DFT results

According to SevenNet-l3i5 (machine-learned potential), TiMoN2 (P-3m1) has an atomic volume of 10.1 Å3/atom.

According to PBEsol, the (0001) LiFe6Ge4 surface (R-3m) (19.1 Å thick film) has a work function φ of 4.90 eV.

At the HSE06@PBE level, a 2D sheet of WSeTe (P63mc) (2-layer slab) shows a calculated smallest direct gap of 1.450 eV.

At the r²SCAN level, the neutral Li interstitial in ordered Sc0.75In0.25N (R-3m) (32-atom supercell, referenced to the pure elements) shows an E_form of 2.65 eV.